DFT results

Compound, Theory, W-H distance (new bond in the first product) [Å], W-H Mayer bond order (new bond in the first product), Hirshfeld charge on the W in the first product [e], B-F distance (new bond in the second product) [Å], B-F Mayer bond order (new bond in the second product), Hirshfeld charge on the B in the second product [e]
vapor-phase conversion of WH3(O)F and BH3 into WH4(O) and BH2F by exchange of ligands, ωB97X-D3(BJ), 1.78, 0.95, 0.59, 1.32, 1.21, 0.26